DFT results

FeNiSi (#194) / r2SCAN / net magnetization: 0.00 μ_B/atom